Within r2SCAN, diffusion of interstitial Cl in cubic zinc sulphide (path: the lowest for long-range travel, charge -1) (remark: it may have changed its form; not checked against measurements) is found to have a migration energy at +2% biaxial strain in the (001) plane for the most favorable orientation of 0.404 eV.